First-principles data

[rev-vdW-DF2] Zn(C2H5)2 adsorbed on Ir(111) precovered with 4.8 C2H5 per nm², 1.03 nm² cell (remark: it may split as it lands): net Bader charge on the adsorbate = 0.22 e, work function change on adsorption = -0.10 eV, highest harmonic wavenumber of the adsorbate = 3029 cm-1